Simulation summary

We ran ωB97X-D3(BJ) on the transition state of the gas-phase protolysis SiH2(N(CH3)2)(NH2) + NH3 → SiH(N(CH3)2)(NH2)2 + H2 (on the singlet potential energy surface) and found that its Si-H distance (breaking bond) is 1.89 Å, its Si-H Mayer bond order (breaking bond) is 0.42, its H-N distance (breaking bond) is 1.24 Å, its H-N Mayer bond order (breaking bond) is 0.44, its Si-N distance (forming bond) is 1.87 Å and its Si-N Mayer bond order (forming bond) is 0.73. We ran optB86b-vdW on r2SCAN geometries on ruthenium interstitial migration in orthorhombic zirconium disilicide (ZrSi2) (Cmcm, #63) (lattice parameters ordered b > a > c) (remark: not checked against measurements) and found that its migration barrier (along [100]) is 3.52 eV, its upper bound on the migration barrier (within the (010) plane) is 3.56 eV, its upper bound on the migration barrier (in all three dimensions) is 5.76 eV and its solution energy at the highest saddle (against bulk Ru) is 2.89 eV. We ran r2SCAN ΔSCF on a Zn atom (neighbours O at 1.86, 1.93, 2.15 and 2.16 Å; nearest metal Zn at 2.81 Å; 3.08 Å from the defect) at interstitial H (charge +1; as a hydroxyl; nearest metals Zn at 2.4 Å, Ga at 2.4 Å, Zn at 2.5 Å, Zn at 2.7 Å and Ga at 2.9 Å) in amorphous Ga-Zn mixed oxide with a molar Ga-to-Zn ratio of 1:2 (remark: not checked against measurements; a learned potential made the glass; without the cell's charged background, about 0.2 eV higher per unit of positive charge) and found that its core-level Zn 2p binding-energy shift (relative to its element's mean in the defect-free film) is 0.31 eV. When a bilayer of SnSSe (Se-Sn-S from the bottom) on SnSSe (S-Sn-Se from the bottom) midway between AbC AcB and AbC BaC stacking (sites lettered from the bottom, anions in capitals) is calculated with optB86b-vdW (remark: not checked against measurements; sensitive to the choice of valence shells), the energy relative to AbC AcB stacking is 21.02 meV per unit cell and the interlayer spacing between the facing atomic planes is 3.158 Å.